crystal & system & functional & remark & result \\
\hline
oxygen-vacancy–hydrogen complex near the interface of a-Al$_{2}$O$_{3}$-capped β-Ga$_{2}$O$_{3}$($\bar{2}$01) & distance into β-Ga$_{2}$O$_{3}$ from interface 1: 6.0 Å & TASK & one site in one model; a metastable level in HSE06; the passivant doesn't stay bonded at the defect; its depth differs with its charge; the same calculation in HSE06 missed its lab check & transition level above valence band of β-Ga2O3 (+3/+2) 2.88 eV \\
O monovacancy close to the am-SiO$_{2}$/beta-Ga$_{2}$O$_{3}$(010) heterointerface & 2-coordinated site (all Si) in amorphous SiO$_{2}$, 4.3 Å away from interface 1 & DFT-r2SCAN & one site in one model; a metastable level in HSE06; a nearby site is lower; a lower state of another sort isn't counted; not converged with the cell's size; the same calculation in HSE06 missed its lab check & transition level above valence band of β-Ga2O3 (+2/+1) 2.26 eV \\